Q: What does HSE06 on r2SCAN geometries give for an O atom (bonded to 4 Zn; 3.00 Å from the defect) at an O vacancy (charge 0; the missing O was bonded to 2 In, 1 Ga and 1 Zn; nearest metals In at 1.9 Å, Zn at 2.0 Å, Ga at 2.0 Å, In at 2.1 Å and Zn at 3.3 Å) in amorphous form of InGaZnO4 (remark: such values missed their lab check; a learned potential made the glass)?
A: The quadrupole coupling C_Q of ¹⁷O is 2.54 MHz.